Calculated properties

Formula & Symmetry & System & Method & Remark & Result \\
\hline
hydroxyl-terminated wurtzite ZnO(0001) with bridging OH at a surface density of 5.6 nm⁻² & - & surface Zn atom (bonded to 3 O, and to O of the adsorbate; 1.2 Å below the adsorbate-free surface's top heavy atom) beside reacted iPrOH (split into C3H7O (on Zn) and H (on O)), coverage = 0.92/nm2 & PBEsol ΔSCF on r²SCAN+rVV10 geometries & the slab has an unscreened polarization field; the slab's own field lowers the top's lines by roughly 0.2 eV against the substrate's; its calibration, in a metal, may not carry over; other products may be lower & core-level Zn 2p3/2 binding energy (from the vacuum level of the adsorbate-free surface, calibrated to one measured line) 1024.19 eV \\
4H-SiC & - & Si–O complex (Si$_{C}$–O$_{i}$), energetically preferred configuration in each charge state & r2SCAN & its two charges lie on unlike sites or axes; not checked against measurements & transition level above valence band (0/-2) 2.35 eV; pressure coefficient of the transition level's height above the valence band (0/-2) 5 meV/GPa; pressure coefficient of the transition level's depth below the conduction band (0/-2) -3 meV/GPa \\
cubic SrTiO3 (Pm-3m) with Cl on 1.23% of the O sites (6.2×10²⁰ cm⁻³) & - & periodic array of neutral dopants, at the undoped r2SCAN lattice, no spin-orbit coupling & r2SCAN & the same calculation in HSE06 missed its lab check; forms that distort the whole host were lower & Fermi level above the valence band edge 2.458 eV; optical effective mass of the electrons 0.720 m_e; unscreened plasma energy 1.09 eV \\
α-cristobalite SiO$_2$(101) surface with a single-silanol density of 4.9 nm⁻² & - & reaction O-AlMe(OiPr)* + OH → O-Al(OH)(OiPr)* + Me (ligand's substitution by a radical; following O-H* + AlMe2(OiPr) → O-AlMe(OiPr)* + CH4; the grafted Al is bonded to one O and one OH of the surface), cell cross-section 1.63 nm² parallel to the surface & RPBE//r²SCAN+rVV10 & not checked against measurements; a barrierless path may exist; the saddle may be that of another motion & transition-state energy (relative to the separated reactants) -1.05 eV; reverse barrier (from the adsorbed products) 0.93 eV \\
heavily doped AlSb (F-43m) with 1.56% substitution of Al by Ge ([Ge] = 2.7×10²⁰ cm⁻³) & - & neutral dopants in a periodic supercell, lattice constants fixed at the undoped r2SCAN+rVV10 values, without SOC & LAK on r²SCAN geometries & not checked against measurements & magnetic moment per dopant 0.91 μB; magnetic moment on Ge 0.12 μB; magnetic moment on Ge's neighbors 0.35 μB \\
otherwise H-terminated Si(110) & - & band of the antisymmetric Ga-Cl stretch of Cl bonded to Ga (one mode per cell) at the reacting site after the step GaCl3(g) → GaCl2* + Cl* (at two bonded surface atoms (bare Si and bare Si)), cell covering 1.3 square nanometres & r²SCAN+rVV10 & the product may have lower forms & mean length of the stretching bonds 2.145 Å; Cartesian force constant between the bond's two atoms (along the bond) 12.9 eV/Å² \\
GaAl3P4 & P-43m & Sn on Ga's site, an ordered alloy & r²SCAN with HSE06 band edges + a hydrogenic model with r²SCAN's band mass & not converged with the cell's size; this method missed its lab check & transition level above valence band (+1/0) 2.16 eV; transition level below conduction band (+1/0) 0.15 eV \\
the aqueous cleavage of the Mo-O bond of MoO2(OH)-OMoO2OH (a cluster model of MoO3) by HF with H3O⁺ & - & 3 further explicit waters, etchant at 1 mol/L, its parts already together, a path on which the metal first binds the new group & ωB97M-V/C-PCM//B3LYP-D4 & this method missed its lab check; rough, as its top isn't a saddle; the metal has fewer neighbors than in many solids, so may react far more easily than its film; the metal may hold too few waters; ωB97M-V's barriers on metals are below measured ones; forms with a further bridge, which can be much lower, were left out & Gibbs energy barrier at 25 °C (largest rise from the reactants or any minimum reached first) 50.8 kJ/mol; log10 of the Eyring rate per bond in s⁻¹ (25 °C, 1 mol/L of preassociated etchant) 3.9 \\
cubic Y2O3 & Ia-3 & Ca on Y's site next to interstitial H, charge -1, spin 1/2, on the Y site with 6 O at a mean 2.28 Å, about C1 symmetry, nucleus: Ca with 6 O at 2.36 to 2.38 Å, part of the defect, 4.15 Å from the atom with the most spin & PBEsol on HSE06 geometries & this charge is never the stable one & quadrupole coupling eQVzz/h of ⁴³Ca -3.56 MHz; net spin on the atom (in its Voronoi cell) 0.005 electrons \\
HfO2 & Pca21 & Zr on Hf's site next to a vacancy of O, charge +1, spin 1/2, on the O site with 3 Hf at a mean 2.10 Å, about C1 symmetry, nucleus: O with 2 Hf at 2.05 to 2.15 Å and 1 Zr at 2.12 Å, 2.12 Å from the atom with the most spin & HSE06 & the electron may be partly the host's own & principal ¹⁷O hyperfine value (smallest in size) -5.56 MHz; principal ¹⁷O hyperfine value (middle in size) -5.74 MHz; principal ¹⁷O hyperfine value (largest in size) -15.8 MHz; core-polarization part of the isotropic ¹⁷O hyperfine coupling 2.40 MHz \\
FE Hf$_{0.5}$Zr$_{0.5}$O$_2$(111) (Pca2_1) between (111)-oriented rhodium plates with no voltage across them & - & 6 cation planes thick, ordered alloy, fcc Rh strained to fit the film, abrupt single-domain model, polarization counted from cubic fluorite, with 1/2 O removed for each outermost cation at its top interface, polarized toward the top interface, planes counted from the interface that the polarization points away from & r²SCAN+rVV10 & not checked against measurements & out-of-plane polar cation-anion offset in cation plane 1 0.13 Å; out-of-plane polar cation-anion offset in cation plane 2 0.17 Å; out-of-plane polar cation-anion offset in cation plane 3 0.16 Å; out-of-plane polar cation-anion offset in cation plane 4 0.16 Å; out-of-plane polar cation-anion offset in cation plane 5 0.16 Å \\
the reaction cyclo[C(CF3)CHC(CF3)OSiHO]* → cyclo[C(CF3)CHC(CF3)OSiO]* + H* on Cu(111) & - & - & rev-vdW-DF2 & this method missed its lab check & activation barrier from the adsorbed reactant 0.52 eV \\
bare Pt(111) & - & ordered monolayer of the carboxylic acid C9H18O2 (R-COOH → RCOO* + ½ H2, R = octyl) & rev-vdW-DF2 & not checked against measurements; a small difference, which magnifies errors & reaction energy per added molecule (on going from 3.75 to 4.28 per nm², negative if favourable) -1.0 eV; reaction energy per added molecule (on going from 4.28 to 5.00 per nm², negative if favourable) -0.8 eV \\
In-Ga-O in the amorphous phase (In:Ga at. ratio 2:1) & - & O atom (bonded to 1 In and 2 Ga; 1.82 Å from the defect) at interstitial H (charge +1; as a hydroxyl; nearest metals Ga at 2.4 Å, In at 2.6 Å, Ga at 2.8 Å, Ga at 2.9 Å and In at 3.0 Å) & r2SCAN & such values missed their lab check; a learned potential made the glass & quadrupole coupling C_Q of ¹⁷O 5.04 MHz; field-gradient asymmetry η 0.81 \\
the reaction TiI4(g) + 4 SiH2Cl2(g) → TiSi2(s) + SiCl2(g) + SiI2(g) + 6 HCl(g) + 2 HI(g) & - & - & RPBE//rev-vdW-DF2 & this method missed its lab check, putting depositions too far uphill & electronic reaction energy 8.39 eV; reaction free energy with each gas at 1 bar (200 °C) 4.99 eV; reaction free energy with each gas at 1 bar (300 °C) 4.35 eV; reaction free energy with each gas at 1 bar (400 °C) 3.70 eV \\
zero-bias junction of FE Hf$_{0.5}$Zr$_{0.5}$O$_2$(001) (Pca2_1) with N-terminated TiN(111) on both sides & - & 8 cation planes thick, ordered alloy, rock-salt TiN strained to fit the film, abrupt single-domain model, polarization counted from cubic fluorite, with 1/2 O added and 1/2 H added for each outermost cation at its top interface & r²SCAN+rVV10 & not checked against measurements; an electrode reconstructed; such voltages were far off in lab checks, mostly with the wrong sign & built-in voltage (top electron barrier minus bottom, at zero displacement field) -0.37 V \\
amorphous 3:2:1 indium-gallium-zinc oxide & - & In atom (bonded to 4 O; to 5 O without the defect; 2.78 Å from the defect) at interstitial H (charge -1; as a hydroxyl; nearest metals Ga at 2.4 Å, In at 2.5 Å, In at 2.8 Å, In at 3.0 Å and In at 3.6 Å) & LAK on r²SCAN geometries & such values missed their lab check, which had only other elements; a learned potential made the glass; it may ionize in a larger cell; metals trap two of the electrons, and in HSE06 such forms are almost never as stable as charge +1 & quadrupole coupling C_Q of ¹¹⁵In -318 MHz \\
a C vacancy near the interface of SiO2 on 4H-SiC(1-100) & - & 1.2 Å into the 4H-SiC from interface 2, at a site bonded to 4 Si & HSE06 & one site in one model; not converged with the cell's size; this method missed its lab check & transition level above valence band of 4H-SiC (+2/0) 1.34 eV; transition level below conduction band of 4H-SiC (+2/0) 1.79 eV; transition level above valence band of amorphous SiO2 (+2/0) 3.84 eV; transition level below conduction band of amorphous SiO2 (+2/0) 3.63 eV \\
reaction Ru(cymene)(tmm)* → Ru(cymene)* + tmm* on Ru(0001) precovered with 1.9 tmm per nm² & - & 1.59 nm² cell, cymene: p-cymene, tmm: trimethylenemethane & optB88-vdW//rev-vdW-DF2 & the same calculation in rev-vdW-DF2 missed its lab check on clean surfaces' barriers; the clean surface's value is doubtful; only an estimate, as no saddle converged; it binds differently on the clean surface & energy of the transition state less that on the clean surface, both relative to the gas 1.00 eV \\
W & Im-3m & ordered alloy with Sb on 1 of 16 W sites, neutral W15Sb cell of symmetry Pm-3m & r2SCAN & - & mean lattice constant a (of the host's cell) 3.180 Å \\
rutile SnO$_2$ & - & Al–Nb complex (Al$_{Sn}$–Nb$_{Sn}$), charge +1, spin 1/2, about Cs symmetry, nucleus: Al with 6 O at 1.90 to 2.17 Å, part of the defect, 2.03 Å from the atom with the most spin & DD-PBE0 on HSE06 geometries & the isotropic part lacks core polarization & isotropic ²⁷Al hyperfine coupling a -16.9 MHz; axial ²⁷Al hyperfine coupling b (A∥ = a + 2b) 0.99 MHz \\
amorphous In2O3 & - & reaction In-O + H2 → In-H + H-O of one molecule with one In-O bond, at one 2.11 Å bond picked as typical, with the attacked In bonded to 5 O, and the leaving O to 4 In at angles of 99°, 117° and 126° to the bond & r²SCAN+rVV10 & this method missed its lab check on reaction energies; a learned potential made the glass; other bonds change too; the search is unsure in glasses with a metal; reducing the cations instead may be far more favourable & free energy of reaction (each gas at 1 bar, 25 °C) 1.95 eV; free energy of reaction (each gas at 1 bar, 400 °C) 2.45 eV; free energy of reaction (each gas at 1 bar, 900 °C) 3.12 eV \\
the reaction MoI4* + Al* → MoI3* + AlI* on Mo(110) precovered with 14.3 Al per nm² & - & 1.12 nm² cell & harmonic transition-state theory on rev-vdW-DF2 & this method missed its lab check on clean surfaces' barriers; may be too fast, as any rise to the separated fragments isn't counted & log10 of the forward rate constant in s⁻¹ (200 °C, per site at unit coverages) 5.9; log10 of the forward rate constant in s⁻¹ (300 °C, per site at unit coverages) 7.0; log10 of the forward rate constant in s⁻¹ (400 °C, per site at unit coverages) 7.9 \\
anatase TiO2 with 1 Sc for Ti and 1 Sb for Ti in 16 formula units & - & lowest arrangement found, stress-free, space group Pm & DD-PBE0 on r²SCAN+rVV10 geometries & not checked against measurements & calculated band gap 3.70 eV \\